First-principles data

Calculations on iridium (space group No. 225) (in biaxial tension in (111), equal strains in the plane, free along its normal) with r2SCAN meta-GGA (remark: past the first instability in r2SCAN) yield a strain energy (at 8% biaxial strain) of 349.0 meV/atom, a strain energy (at 10% biaxial strain) of 503.1 meV/atom, a strain energy (at 12% biaxial strain) of 667.4 meV/atom, a strain energy (at 13% biaxial strain) of 754.8 meV/atom, a strain energy (at 14% biaxial strain) of 835.6 meV/atom and a strain energy (at 16% biaxial strain) of 1001.1 meV/atom.
With vdW-DF2, we obtain for WF6 adsorbed on Ru(0001)-(2×2)-O with 0.25 ML O in hcp hollows (coverage 0.99 per nm², intact) (remark: partly dissociated, with a bond stretched by over 18%; a bond of the surface opens) a shortest bond from adsorbate W to surface O of 1.82 Å.
Calculations on gaseous Ru(Me-amd)(CO)⁺ (triplet, cation of: carbonyl(N,N'-dimethylacetamidinato)ruthenium) with r2SCAN-D4//ωB97X-D3(BJ) yield an electronic energy of the singlet relative to the triplet of 0.15 eV.
With PBE0-D3(BJ)/SMD//B3LYP-D4, we obtain for the aqueous cleavage of the Si-O bond of Si(OH)2-O in the ring Si(OH)2O(Si(OH)2O)3 (a cluster model of SiO2) by HF2⁻ (3 further explicit waters, etchant at 1 mol/L, an alternative to the lowest path found, associative path) (remark: this method missed its lab check) a Gibbs energy barrier at 25 °C (largest rise from the reactants or any minimum reached first) of 61.0 kJ/mol.
Calculations on rock-salt MgO with 2 Be for Mg in 16 formula units (one quasi-random cell, (001) film at -1% biaxial strain, space group P1, pseudocubic axes a ≤ b) with PBEsol on r2SCAN+rVV10 geometries (remark: this method missed its lab check) yield an optical permittivity along a of 3.16, an optical permittivity along b of 3.18 and an optical permittivity along c of 3.19.
Calculations on the gas-phase reaction MgCp2(C2H4) → MgCp2 + C2H4 with PBE0-D3(BJ) (remark: not checked against measurements; a ligand is only loosely held) yield a bond dissociation enthalpy at 298 K of 5.9 kJ/mol and a reaction entropy at 298 K and 1 bar of 104 J/(mol K).
With DFT-LDA, we obtain for w-ZnO:Mg with Mg at 50% of cation sites (stress-free, one quasi-random Zn24Mg24O48 cell, single domain) (remark: the same calculation in r2SCAN+rVV10 missed its lab check) a piezoelectric constant d33 of 17.7 pm/V, a piezoelectric constant d31 of -7.9 pm/V, a piezoelectric constant d15 of -10.6 pm/V and a piezoelectric constant d33,f of a clamped film (along c) of 8.30 pm/V.
Calculations on a copper interstitial defect (Cu_i) in zinc-blende carborundum (charge +1, no free-carrier scattering, 1e20 defects/cm³) with HSE06 (partly with r2SCAN force constants) + T-matrix and Boltzmann transport (remark: the same calculation in r2SCAN missed its lab check on dopants that give free carriers; the defect's scattering is probably a little low; may not be converged in the phonon mesh) yield a lattice thermal conductivity at 200 K of 311 W/(m K), a lattice thermal conductivity at 400 K of 182 W/(m K) and a lattice thermal conductivity at 600 K of 131 W/(m K).